At the r²SCAN+rVV10//rev-vdW-DF2 level, the reaction Ru(C2H5)Cp(CO)2* → Ru(CH3CH)Cp(CO)2* + H* on Ru(0001) precovered with 10.1 O per nm² (periodic surface cell of 1.59 square nanometres) (remark: the same calculation in rev-vdW-DF2 missed its lab check on clean surfaces' barriers; the barrier may be too high, as the path starts above the reactants' lowest state; any barrier to entering the layer is left out) shows an E_TS relative to the gas-phase reactant of -0.51 eV.
At the RPBE//rev-vdW-DF2 level, the decomposition of surface-bound MoF6 to surface-bound MoF5 and F on Mo(321) with 5.4 coadsorbed CH3 per nm² (periodic surface cell of 1.11 square nanometres) (remark: further bonds break past the saddle) shows an E_TS relative to the gas-phase reactant of -1.65 eV.
According to rev-vdW-DF2, the reaction Rh(acac)(cod)* → Rh(CH3C(O)CHC(CH2)O)(cod)* + H* on Rh(111) precovered with 7.6 O per nm² (1.57 nm² cell, acac: acetylacetonate, cod: 1,5-cyclooctadiene) (remark: this method missed its lab check on clean surfaces' barriers; the layer has a lower arrangement that the search missed; the layer rearranges into a higher form than its reference, and a lower one may exist; the search may have missed a lower arrangement of the layer; any barrier to entering the layer is left out) has an E_TS relative to the gas-phase reactant of -0.86 eV.
According to rev-vdW-DF2, CH3CH(CH3)OH* → CH3CH(CH2)OH* + H* on Ir(111) at an hfac precoverage of 1.9 nm⁻² (1.61 nm² cell, hfac: hexafluoroacetylacetonate) (remark: this method missed its lab check on clean surfaces' barriers; any barrier to entering the layer is left out) has an E_TS relative to the gas-phase reactant of -0.36 eV.